Within PBEsol, a Fe$_{Sn}$ center in perovskite calcium stannate (substituted fraction x = 1/8) is found to have a M$_{tot}$ per cell of 4 μB and a maximum local spin moment of 3.050 μB.
A neutral V$_{Sb}$ center in rhombohedral B$_4$P$_2$AsSb [R3m] (72 atoms/cell) was studied in r2SCAN+D3(BJ)-ATM, where its M$_{tot}$ per cell equals 1 μB and its maximum local spin moment equals 0.392 μB.
A Te$_{Se}$ center in orthorhombic perovskite copper selenite (12.5% Te doping) was studied in mBJ, where its M$_{tot}$ per cell equals 8 μB and its maximum local spin moment equals 0.796 μB.
A neutral V$_{S}$ center in trigonal ZnBaS$_2$O$_8$ [P$\bar{3}$] (36 atoms/cell) was studied in PBEsol+SOC, where its M$_{tot}$ per cell equals 6 μB, its maximum local spin moment equals 1.214 μB and its max. abs. orbital moment on a single atom equals 0.002 μB.
Within LDA, a Mo$_{Te}$ center in trigonal InSiTe$_3$ [P$\bar{3}$1m] (substituted fraction x = 1/18) (remark: doubtful: the moment doesn't fit the electron count, so bands are partly filled on this k-mesh) is found to have a M$_{tot}$ per cell of 2.123 μB and a maximum local spin moment of 1.392 μB.
Within WC, a neutral Lu$_{i}$ center in monoclinic ZnLu$_2$O$_4$ [C2/m] (28 atoms/cell) is found to have a M$_{tot}$ per cell of 1 μB and a maximum local spin moment of 0.231 μB.
A S$_{F}$ center (7-fold site) in rhombohedral Ag$_6$SrF$_8$ [R$\bar{3}$] (substituted fraction x = 1/16) was studied in PBEsol, where its M$_{tot}$ per cell equals 0.986 μB and its maximum local spin moment equals 0.141 μB.
A Ti$_{Cu}$ center in chalcopyrite CuBSe$_2$ [I$\bar{4}$2d] (substituted fraction x = 1/8) was studied in BEEF-vdW, where its M$_{tot}$ per cell equals 2.932 μB and its maximum local spin moment equals 1.647 μB.
A neutral Ga-on-As antisite (next to 4 Al) in Ga3AlP3As [Pmm2] (32-atom cell) was studied in PBEsol (remark: doubtful: the moment doesn't fit the electron count, so bands are partly filled on this k-mesh), where its M$_{tot}$ per cell equals 1 μB and its maximum local spin moment equals 0.170 μB.
A N$_{O}$ center in rhombohedral Be$_2$FrBO$_3$F$_2$ [R32] (substituted fraction x = 1/12) was studied in r2SCAN+D3(BJ)-ATM, where its M$_{tot}$ per cell equals 1 μB and its maximum local spin moment equals 0.494 μB.
A neutral H interstitial in RbPbSbCl6 [P312] (27-atom cell) was studied in PBEsol+D3(BJ), where its M$_{tot}$ per cell equals 1 μB and its maximum local spin moment equals 0.605 μB.
A neutral V$_{Zn}$ center in trigonal Zn$_2$MgO$_3$ [P$\bar{3}$m1] (24 atoms/cell) was studied in r2SCAN, where its M$_{tot}$ per cell equals 2 μB and its maximum local spin moment equals 0.277 μB.
Within LDA, a Nb$_{Pt}$ center (site 1 of 2) in a sheet of ordered Hf$_{0.5}$Ti$_{0.5}$PtSe$_4$ (substituted fraction x = 1/4) (remark: doubtful: the moment doesn't fit the electron count, so bands are partly filled on this k-mesh) is found to have a M$_{tot}$ per cell of 0.778 μB and a maximum local spin moment of 0.236 μB.
A neutral V$_{Se}$ center (4-fold site) in monoclinic ThLi$_2$Cs$_2$Se$_4$ [C2/m] (27 atoms/cell) was studied in MS1, where its M$_{tot}$ per cell equals 0.000 μB and its maximum local spin moment equals 0.001 μB.
Within r2SCAN, a neutral V$_{P}$ center (site 3 of 3) in orthorhombic ordered In$_{0.25}$Al$_{0.75}$P$_{0.75}$As$_{0.25}$ [Pmm2] (64 atoms/cell) is found to have a M$_{tot}$ per cell of 1 μB and a maximum local spin moment of 0.065 μB.
Within PBEsol+SOC, Ag substituting for Li in LiLa2FeO6 [R-3] (1 in 4) (remark: not the ground state) is found to have a M$_{tot}$ per cell of 11.98 μB, a maximum local spin moment of 2.276 μB and a max. abs. orbital moment on a single atom of 0.025 μB.
Within LDA, a Bi$_{Ge}$ center in cadmium germanium phosphide chalcopyrite (substituted fraction x = 1/10) is found to have a M$_{tot}$ per cell of 0.926 μB and a maximum local spin moment of 0.066 μB.
A Pb$_{Al}$ center in monoclinic HAlSO$_5$ [C2/c] (substituted fraction x = 1/4) was studied in TM, where its M$_{tot}$ per cell equals 1.001 μB and its maximum local spin moment equals 0.301 μB.
Within vdW-DF-C09, a Si$_{P}$ center in cristobalite-type PNO [I2$_1$2$_1$2$_1$] (substituted fraction x = 1/12) is found to have a M$_{tot}$ per cell of 1 μB and a maximum local spin moment of 0.319 μB.
A Hg$_{Li}$ center (next to 6 Cl) in cubic ordered LiCl$_{0.75}$Br$_{0.25}$ [Pm$\bar{3}$m] (substituted fraction x = 1/16) was studied in PBEsol+SOC, where its M$_{tot}$ per cell equals 0.999 μB, its maximum local spin moment equals 0.396 μB and its max. abs. orbital moment on a single atom equals 0.001 μB.
Within optB88-vdW, a Ta$_{Zn}$ center in chalcopyrite zinc tin arsenide [I$\bar{4}$2d] (substituted fraction x = 1/8) (remark: doubtful: the moment doesn't fit the electron count, so bands are partly filled on this k-mesh) is found to have a M$_{tot}$ per cell of 1.651 μB and a maximum local spin moment of 0.675 μB.
A Ga$_{Zr}$ center in tetragonal barium zirconate (BaZrO$_3$) [I4/mcm] (substituted fraction x = 1/6) was studied in DD-RSH-CAM (remark: doubtful), where its M$_{tot}$ per cell equals 1 μB.
N substituting for S (site 5 of 6) in Cd3HgZn2S6 [P3m1] (1 in 18) was studied in HSE06 (remark: doubtful), where its M$_{tot}$ per cell equals 0.000 μB and its maximum local spin moment equals 0.000 μB.
A Zr$_{V}$ center (site 2 of 2) in monoclinic V$_2$Ta$_2$SrO$_{11}$ [Cm] (substituted fraction x = 1/4) was studied in r2SCAN, where its M$_{tot}$ per cell equals 1 μB and its maximum local spin moment equals 0.759 μB.